{"formula": "TaMn2Fe6", "sg": "R-3", "case": "(10-10) surface", "xc": "r²SCAN", "work function Φ [eV]": 4.63}
{"formula": "Mn2Pt2Al", "sg": "I4/mmm", "case": "(110) surface", "xc": "r²SCAN", "work function Φ [eV]": 4.45}
{"formula": "Mo2O3", "sg": "P4/mbm", "case": "(110) surface", "xc": "r²SCAN", "work function Φ [eV]": 5.63}
{"formula": "Co₄NbSn₂Zr", "sg": "P4/mmm", "case": "(112)-oriented surface", "xc": "r2SCAN+rVV10", "work function Φ [eV]": 4.48}
{"formula": "AlC₂Mn₂Nb", "sg": "P6₃/mmc", "case": "(101̄0)-oriented surface", "xc": "r²SCAN", "work function Φ [eV]": 4.22}
{"formula": "Co₂FeZn", "sg": "Fm3̄m", "case": "(110)-oriented surface", "xc": "r²SCAN", "work function Φ [eV]": 4.73}
{"formula": "Co₉HfTa₂", "sg": "P3̄m1", "case": "(202̄1)-oriented surface", "xc": "r²SCAN", "work function Φ [eV]": 4.91}
{"formula": "Zr4NiSi4", "sg": "C2/m", "case": "(114) surface, no spin", "xc": "r²SCAN", "work function Φ [eV]": 4.18}